LiMnCl$_{3}$ (R-3); WC (remark: doubtful); hole effective mass m$_{h}$* harmonically averaged over directions 2.516 m_0
Mg2CoBr6 (P-31m); rev-vdW-DF2 (remark: doubtful: the gap is so narrow that the bands may be inverted); hole effective mass m$_{h}$* harmonically averaged over directions 3.247 m_0
Sr2Ca2MgCdP4 (Cm); OFR2; hole effective mass m$_{h}$* harmonically averaged over directions 0.425 m_0
GaAl$_{4}$As$_{3}$Sb$_{2}$ (I-4m2); GGA-PBEsol; hole effective mass m$_{h}$* harmonically averaged over directions 0.169 m_0; Voigt–Reuss–Hill shear modulus 34.72 GPa; VRH Young's modulus 87.94 GPa; C$_{11}$ 116.0 GPa; C$_{12}$ 25.45 GPa